rhombohedral SnCdAg2Br6 [R3, #146]; PBEsol+D3(BJ); theoretical bandgap 1.9 eV